compound  symmetry  case  theory  remark  result  measured
wurtzite GaN  P6$_{3}$mc, #186  Mg replacing Ga (MgGa)  hybrid DFT (HSE06)  may be too deep; the host's gap may be too narrow; not checked against measurements  (1-/0) defect level above the top of the valence band 0.33 eV; (1-/0) defect level below the bottom of the conduction band 2.88 eV  GaN (P63mc): defect level below the conduction band = 0.355 eV (for Mg, trap from generic Mg-related defect, not the shallow acceptor); GaN (wurtzite, P63mc): defect level above the valence band = 0.17 eV (for Mg, acceptor)
cubic Cu  Fm-3m, #225  Cl_Cu–F_Cu defect pair, periodic simulation cell of 108 sites  DFT (r2SCAN)  the two sharing one site, which wasn't tried, may be lower  Cl–F separation in the most stable configuration found 2.67 angstrom  -
CoCl$_{2}$ + N$_{2}$H$_{4}$ → Co(NH$_{2}$NH)Cl + HCl (gas-phase protonolysis)  -  -  ωB97M-V//ωB97X-D3(BJ)  this method missed its lab check on transition metals' reaction enthalpies  reaction enthalpy ΔH$_{r}$ (298 K) 67.9 kJ mol⁻¹; molar Gibbs energy change on reaction at 100 °C and a pressure of 1 bar 64.0 kJ mol⁻¹; molar Gibbs energy change on reaction at 200 °C and a pressure of 1 bar 62.8 kJ mol⁻¹; molar Gibbs energy change on reaction at 300 °C and a pressure of 1 bar 61.4 kJ mol⁻¹; molar Gibbs energy change on reaction at 400 °C and a pressure of 1 bar 59.9 kJ mol⁻¹  -
the aqueous conversion of [GaCl2(OH)(H2O)2] (trigonal bipyramidal, singlet) to [GaCl2(OH)(H2O)3] (octahedral, singlet)  -  balanced by liquid water  PBE0-D3(BJ)/SMD//B3LYP-D4 with no outer waters  not checked against measurements  ΔG⦵ at 25 °C 21.8 kJ mol⁻¹  -